Calculated properties

We ran the study of adsorption in HSE06+D4 (starting from r²SCAN's structures) on the (130) surface of YPdAg [Cmcm] and found that its adsorption energy of C by HSE06+D4 is 3.21 eV, its adsorption energy of CH3 by HSE06+D4 is 0.39 eV and its adsorption energy of C less that of CH3 by HSE06+D4 is 2.82 eV.
We ran the study of adsorption in HSE06+D4 (starting from r²SCAN's structures) on the rhombohedral Pd₃Se₂(101̄1) surface [R32, no. 155] and found that its adsorption energy of C by HSE06+D4 is 3.65 eV, its adsorption energy of CH3 by HSE06+D4 is 0.98 eV and its adsorption energy of C less that of CH3 by HSE06+D4 is 2.67 eV.
When the orthorhombic MgPd₂In₃(001) surface [Cmcm, no. 63] is calculated with the study of adsorption in HSE06+D4 (starting from r²SCAN's structures), the adsorption energy of C by HSE06+D4 is 4.47 eV, the adsorption energy of CH3 by HSE06+D4 is 0.57 eV and the adsorption energy of C less that of CH3 by HSE06+D4 is 3.90 eV.
When the tetragonal MgPd₆Sn(201) surface [P4/mmm, no. 123] is calculated with the study of adsorption in HSE06+D4 (starting from r²SCAN's structures), the adsorption energy of C by HSE06+D4 is 2.51 eV, the adsorption energy of CH3 by HSE06+D4 is 0.62 eV and the adsorption energy of C less that of CH3 by HSE06+D4 is 1.89 eV.
When the tetragonal Cu₂CdSiSe₄(001) surface [I4̄2m, no. 121] is calculated with the study of adsorption in HSE06+D4 (starting from r²SCAN's structures), the adsorption energy of C by HSE06+D4 is 4.86 eV.